Calculated properties

According to LDA, an antimony dopant on a tellurium site in Sr₂TeI₂ (space group P3̄m1) (1/7 substitution) has a total magnetic moment per cell of 1 μB and a maximum local spin moment of 0.523 μB.
According to r²SCAN, Hf₂PdSi₂ (space group Immm) has a density of states N(E) averaged over approximately E_F ± 0.2 eV of 0.492 states/eV per atom.
At the HSE06+D3(BJ) level, VSn₂TaTe₈ (space group P2/m) shows a maximum local spin moment of 1.880 μB.
According to TM, an arsenic dopant on a phosphorus site (site 3 of 4) in Ga₂Al₃P₄Sb (space group Imm2) (1/12 substitution) has a calculated largest gap near E_F of 0.815 eV and a calculated energy separation between the highest filled and lowest empty states of 0.815 eV.
According to GGA-PBEsol, a nickel trifluoride(112̄0) slab (space group R3̄) (4.8 Å thick film) has a VBM depth below vacuum of 8.36 eV.
According to HSE06, a LaCu₂SnSb(110) slab (space group P4/nmm) (4.4 Å thick film) (remark: doubtful) has a density of states N(E) averaged over approximately E_F ± 0.2 eV of 0.387 states/eV per atom.
At the r²SCAN level, Zr4InGeN2 (space group P-6m2) shows a unit-cell parameter a of 3.298 angstrom and a lattice constant c of 14.16 angstrom.
At the r²SCAN level, MgNi₂AuN (space group P4/mmm) shows a density of states N(E) averaged over approximately E_F ± 0.4 eV of 0.614 states/eV per atom.
At the r²SCAN level, a sheet of Mo3S5Te (remark: doubtful) shows a VBM depth below vacuum of 5.43 eV.
At the rVV10 level, a neutral selenium antisite on the tellurium site (next to 1 Ga and 2 In) in InGa₇Te₂Se₆ (space group P1) (32 atoms per supercell) shows a mean outward NN displacement Δr around the defect of -0.041 angstrom and a maximum change in position of a host atom of 0.058 angstrom.
At the LDA level, a neutral platinum antisite on the silicon site in Pt₅PbSi (space group P4/mmm) (28 atoms per supercell) shows a density of states N(E) averaged over approximately E_F ± 0.4 eV of 0.547 states/eV per atom.
According to rev-vdW-DF2, the (001) surface of RuPt2 (space group I4/mmm) (11.7 Å film) has a calculated band gap E_g of 0.00 eV.